With DFT-r2SCAN, we obtain for BaMgSn2O6 in No. 146 an electron effective mass of 0.31 m_e.
Calculations on Mo3Co2NiSi3 in No. 156 with DFT-r2SCAN yield a lattice constant a of 3.795 Å, a lattice constant c of 10.20 Å, a density of 7.167 g/cm³, a mean distance to the nearest neighbour of 2.341 Å, a shortest distance from Si to its first shell of neighbours of 2.258 Å and a longest distance from Si to its first shell of neighbours of 2.808 Å.
Calculations on Zr4MoN4 in I4/m with PBEsol+DMFT yield a largest lasting moment of a d shell in the paramagnet of 0.149 μB, a largest instantaneous moment of a d shell of 1.728 μB and a mass enhancement of the quasiparticles of 1.080.
With PBEsol+D3(BJ), we obtain for Sr2ZnO3 in No. 164 a formation energy of -2.31 eV/atom.
With r²SCAN+D3(BJ), we obtain for PtSSe in No. 156 (uniaxially strained by -1% along [11-20]) a mean transverse strain of 0.542 %.
Calculations on Ba3ZrTi2O9 in No. 164 with WC yield a calculated band gap of 2.15 eV.
With DFT-PBEsol, we obtain for Pt2NiZn in No. 47 (ferromagnetic (100) sheets with alternating magnetization) a volume of 13.4 Å³/atom.
With MACE-MPA-0 (machine-learned potential), we obtain for Mg3IrO6 in No. 148 ((0001) in-plane biaxial strain of +1%) an energy relative to the unstrained cell of 1.370 meV/atom and a mean in-plane stress, positive in tension of 1.936 GPa.
Calculations on RbLiH2Br2Cl2 in No. 5 (uniaxially strained by +1.2% along [010]) with DFT-HSE06 yield a volume of 27.1 Å³/atom.
With DFT-r2SCAN, we obtain for Hg3Mn4S3Te4 in No. 160 (using the Hg3Zn4S3Te4 cell parameters) a magnetic moment of 1.42 μB/atom.
With RPA@r²SCAN, we obtain for W4N3 in No. 65 a formation energy of -0.09 eV/atom.
Calculations on Au2HgSiSSe3 in No. 8 with DFT-HSE06 yield a density of 7.099 g/cm³, a mean distance to the nearest neighbour of 2.311 Å, a lattice constant a of 8.952 Å, a lattice constant b of 7.880 Å, a lattice constant c of 7.317 Å and a β of the conventional cell of 126.1 °.
With PET-OMat-S (machine-learned potential), we obtain for FeRh5Ni2 in No. 139 an elastic constant C44 of 162.5 GPa, a Poisson's ratio (Hill average) of 0.245, a longitudinal speed of sound in a polycrystal of 5.662 km/s, a transverse speed of sound in a polycrystal of 3.292 km/s and an elastic Debye temperature of 464.2 K.
Calculations on Ag7In in Pmmm with DFT-PBEsol (remark: without LO-TO splitting) yield a highest zone-center phonon of 175 cm-1.
With PET-OMat-S (machine-learned potential), we obtain for NbW2Ge2Si4 in No. 42 (under uniaxial strain of -2.25% in the [010] direction, other dimensions fixed) an energy relative to the unstrained cell of 9.738 meV/atom and a uniaxial stress, positive in tension of -9.848 GPa.
Calculations on FePt2 in I41/amd (no spin) with DFT-HSE06 yield a calculated band gap of 0.00 eV.
Calculations on TiPtGe in No. 11 with HISS+SOC yield a calculated band gap of 0.00 eV.
With DFT-PBEsol, we obtain for MgIn2Ga in No. 119 a volume of 22.0 Å³/atom.
Calculations on HfZrSe6 in Pm with HSE06+D3(BJ) yield a calculated smallest direct gap of 1.352 eV.
With DFT-r2SCAN, we obtain for SrEu4Ag5 in P4/mmm an elastic Debye temperature of 168.2 K.
Calculations on AuCd2InSe4 in I-42m with DFT-r2SCAN yield a formation energy of -0.56 eV/atom.
Calculations on SrTiH4 in No. 166 with RPA@r²SCAN (remark: doubtful: it includes the strain energy of another functional's geometry) yield a formation energy of -0.33 eV/atom.
Calculations on In2BiTe in No. 123 (using the In2BiSe cell parameters) with DFT-HSE06 yield a calculated band gap of 0.00 eV.
Calculations on GeSn6C in No. 160 with DFT-r2SCAN yield a calculated band gap of 0.00 eV.
Calculations on Mn4Co3Fe in No. 123 with DFT-r2SCAN (remark: doubtful) yield a longitudinal speed of sound in a polycrystal of 6.065 km/s, a transverse speed of sound in a polycrystal of 3.534 km/s and an elastic Debye temperature of 515.2 K.
With DFT-PBEsol, we obtain for Cu2GaAlTe2Se2 in No. 5 a calculated smallest direct gap of 0.413 eV.
With DFT-r2SCAN, we obtain for CaTl2Bi2 in No. 63 (remark: doubtful: it relaxed to a cell whose proportions differ from the given one's by over 8%) a volume of 31.8 Å³/atom.
With r²SCAN+rVV10, we obtain for PtP in No. 166 a calculated band gap of 0.00 eV.
With DFT-PBEsol, we obtain for Pd5AuAgIn5 in No. 8 ((100) in-plane biaxial strain of -0.5%) a density of states within about 0.4 eV of the Fermi level of 0.378 states/eV per atom, an energy relative to the unstrained cell of 0.698 meV/atom and a mean in-plane stress, positive in tension of -0.992 GPa.
With DFT-PBEsol, we obtain for YSc3BN5 in No. 44 a formation energy of -1.25 eV/atom.
Calculations on MgCdC2N4 in No. 166 with DFT-PBEsol yield a hole mass (harmonic mean over directions) of 1.192 m_e, a shear modulus (Hill average) of 24.26 GPa, a Young's modulus (Hill average) of 67.31 GPa, an elastic constant C11 of 125.6 GPa and an elastic constant C12 of 54.76 GPa.
With BEEF-vdW, we obtain for Na3Ba3As2Bi in No. 189 a hole mass (harmonic mean over directions) of 0.246 m_e.